DFT results

Formula  Symmetry  System  Functional  Remark  d_min(Au–N), q = +4 [angstrom]  Gold displacement from the lattice site in the +4 charge state [angstrom]  d_min(Au–C), q = +3 [angstrom]  Gold displacement from the lattice site in the +3 charge state [angstrom]  d_min(Au–C), q = +2 [angstrom]  Gold displacement from the lattice site in the +2 charge state [angstrom]
silicon carbodiimide nitride  Aea2  substitutional gold impurity at the silicon site  DD-RSH-CAM  this charge state isn't settled  1.98  1.42  2.00  1.15  1.99  1.14